Computed values

We ran r²SCAN on P substituting for Si in the amorphous Ti0.50(Si,Ge)0.50 contact film on Si0.5Ge0.5 (site 19 with 7 Ti, 1 Ge and 1 Si neighbors, wide sample 3) and found that its dopant-induced volume change ΔV is 2.42 Å^3, its residual ΔE after dopant removal is 0.0017 eV and its magnitude of the residual volume change after removing the dopant is 0.058 Å^3.
We ran r²SCAN on the P-for-Si substitution at plane 5, site 8 (4-fold coordinated by Si) in wide sample 1 of the a-Ti0.50Si0.50-on-Si contact and found that its dopant-induced volume change ΔV is -3.51 Å^3, its residual ΔE after dopant removal is 0.00041 eV and its magnitude of the residual volume change after removing the dopant is 0.17 Å^3.
We ran r²SCAN on As for Si in plane 1 (site 2, with 2 Ge and 2 Si as neighbours) at a contact of amorphous Ti0.50(Si,Ge)0.50 on Si0.5Ge0.5, sample 11 and found that its dopant-induced volume change ΔV is 2.86 Å^3, its residual ΔE after dopant removal is 0.00056 eV and its magnitude of the residual volume change after removing the dopant is 0.050 Å^3.
We ran r²SCAN on Si-site B at the junction of amorphous Ti0.50Si0.50 with Si (sample no. 16, layer 1, site no. 2, local environment: 2 Ti, 3 Si) and found that its dopant-induced volume change ΔV is -14.7 Å^3, its residual ΔE after dopant removal is -0.00064 eV and its magnitude of the residual volume change after removing the dopant is 0.31 Å^3.
When the boron dopant occupying germanium site 5, next to 4 Ti and 2 Ge atoms, in layer 1 of the interface between Si0.5Ge0.5 and amorphous Ti0.50(Si,Ge)0.50 (wide sample 9) is calculated with r²SCAN, the dopant-induced volume change ΔV is -9.40 Å^3, the residual ΔE after dopant removal is 0.00050 eV and the magnitude of the residual volume change after removing the dopant is 0.098 Å^3.
We ran r²SCAN on substitutional C on Ge site 3, coordinated by 4 Ti, 2 Ge and 1 Si, in atomic layer 1 of the Si0.5Ge0.5/amorphous Ti0.50(Si,Ge)0.50 interface (sample 4) and found that its dopant-induced volume change ΔV is -11.4 Å^3, its residual ΔE after dopant removal is 0.0014 eV and its magnitude of the residual volume change after removing the dopant is 0.74 Å^3.
We ran r²SCAN on B for Si in plane 4 (site 2, with 4 Si as neighbours) at a contact of amorphous Hf0.50Si0.50 on Si, sample 1 and found that its dopant-induced volume change ΔV is -10.7 Å^3, its residual ΔE after dopant removal is 0.00070 eV and its magnitude of the residual volume change after removing the dopant is 0.19 Å^3.
We ran r²SCAN on B for Si in plane 1 (site 1, with 2 Pt and 2 Si as neighbours) at a contact of amorphous Pt0.50Si0.50 on Si, sample 2 and found that its dopant-induced volume change ΔV is -13.9 Å^3, its residual ΔE after dopant removal is -0.044 eV and its magnitude of the residual volume change after removing the dopant is 1.6 Å^3.
We ran r²SCAN on Si-site Sb at the junction of amorphous Ti0.50Si0.50 with Si (sample no. 26, layer 2, site no. 2, local environment: 1 Ti, 4 Si) and found that its dopant-induced volume change ΔV is 10.5 Å^3, its residual ΔE after dopant removal is 0.00018 eV and its magnitude of the residual volume change after removing the dopant is 0.20 Å^3.
We ran r²SCAN on sulfur incorporated in the film on the Si site surrounded by 5 Ti and 4 Si atoms (site 8) in wide sample 10 of silicon contacted with amorphous Ti0.50Si0.50 and found that its dopant-induced volume change ΔV is 1.24 Å^3, its residual ΔE after dopant removal is -1e-05 eV and its magnitude of the residual volume change after removing the dopant is 0.17 Å^3.
We ran r²SCAN on Sn for Si in the film (site 1, with 6 Ti and 2 Si as neighbours) at a contact of amorphous Ti0.50Si0.50 on Si, sample 11 and found that its dopant-induced volume change ΔV is 4.79 Å^3, its residual ΔE after dopant removal is 0.00075 eV and its magnitude of the residual volume change after removing the dopant is 0.041 Å^3.
When Al substituting for Ge in the film of an amorphous Ti0.50(Si,Ge)0.50 contact on Si0.5Ge0.5 (site 1, 5 Ti and 1 Ge neighbors, sample 13) is calculated with r²SCAN, the dopant-induced volume change ΔV is 3.66 Å^3, the residual ΔE after dopant removal is 0.00 eV and the magnitude of the residual volume change after removing the dopant is 0.020 Å^3.
When Si0.5Ge0.5 contacted by amorphous Ti0.50(Si,Ge)0.50 (sample 4) with S in place of Ge at site 3 of plane 5 (neighboring atoms: 1 Ge, 3 Si) is calculated with r²SCAN, the dopant-induced volume change ΔV is 9.17 Å^3, the residual ΔE after dopant removal is -0.00065 eV and the magnitude of the residual volume change after removing the dopant is 0.94 Å^3.
When the gallium dopant replacing silicon at site 1 of plane 1, next to 3 Ti, 2 Ge and 1 Si atoms, at the interface between Si0.5Ge0.5 and amorphous Ti0.62(Si,Ge)0.38 (sample 3) is calculated with r²SCAN, the dopant-induced volume change ΔV is 2.86 Å^3, the residual ΔE after dopant removal is 9e-05 eV and the magnitude of the residual volume change after removing the dopant is 0.12 Å^3.
We ran r²SCAN on Si-site As at the junction of amorphous Ti0.50Si0.50 with Si (sample no. 7, layer 1, site no. 3, local environment: 4 Ti, 2 Si) and found that its dopant-induced volume change ΔV is 3.12 Å^3, its residual ΔE after dopant removal is 0.00043 eV and its magnitude of the residual volume change after removing the dopant is 0.045 Å^3.
When the In-for-Si substitution at plane 4, site 1 (4-fold coordinated by Si) in a-Ti0.50Si0.50-on-Si contact sample 11 is calculated with r²SCAN, the dopant-induced volume change ΔV is 7.23 Å^3, the residual ΔE after dopant removal is 0.00054 eV and the magnitude of the residual volume change after removing the dopant is 0.19 Å^3.